r²SCAN predicts that an O atom (bonded to 2 In, 1 Ga and 1 Zn; 3.20 Å from the defect) at an O vacancy (charge +2; the missing O was bonded to 1 Ga and 3 Zn; nearest metals Zn at 2.1 Å, Zn at 2.6 Å, Zn at 2.7 Å, Ga at 2.9 Å and In at 3.5 Å) in InGaZnO4 (amorphous) (remark: not checked against measurements; a learned potential made the glass; without the cell's charged background, about 0.2 eV higher per unit of positive charge; with the core hole its sign may differ) has an O 1s XPS binding energy shift (initial-state approximation) referenced to the mean of all O sites in the defect-free film of 0.56 eV and an initial-state O 1s core-level binding energy shift relative to the same atom in the defect-free structure of 0.05 eV.